formula, symmetry, case, method, result
MgNiMn₃O₈, "R3̄m, No. 166", at T = 600 K, r2SCAN+U, κL 8.3 W/m·K; lattice thermal conductivity κl in the absence of isotopic disorder 8.4 W/m·K; lattice thermal conductivity at a crystallite size of 100 nm 6.1 W/m·K; lattice component of thermal diffusivity 2.4 mm²/s; heat capacity at constant volume (Cv) 3.51 MJ/(m³ K); heat-capacity-weighted mean anharmonic linewidth relative to frequency (%) 2.1
wadeite-type Rb₂TiSi₃O₉, -, -, DFT-r2SCAN, ω_max 1168 cm-1; phonon band center 447 cm-1; Debye temperature from the mean phonon frequency 858 K; largest gap in the phonon spectrum 143 cm-1; zero-point energy 83.1 meV/atom; specific heat cv at 298 K 0.572 kJ/(kg K)